Compound; Space group; Method; Density [g/cc]; Energy relative to competing phases [meV/atom]; Atomization energy per atom [eV per atom]
AuGa3O6; P4/mbm; r2SCAN; 7.25; 128; 4.37